CsAlCl4 (Pnma), (100) surface, 11.6 Å film by r2SCAN meta-GGA => surface energy σ 0.11 J m⁻²
GaCu₂RhSc₄ (R3̄m), (101̄0) face, 4.0 Å film by BLYP (remark: doubtful: it includes the strain energy of another functional's geometry) => surface energy σ 1.24 J m⁻²
SrAg2Te2 (P-3m1), (11-20) surface, 9.3 Å film by vdW-DF-C09 (remark: doubtful: it includes the strain energy of another functional's geometry) => surface energy σ 0.55 J m⁻²
Zr₂CSi (Pmn2₁), (100) face, 4.8 Å film by DFT (PBEsol) => surface energy σ 2.10 J m⁻²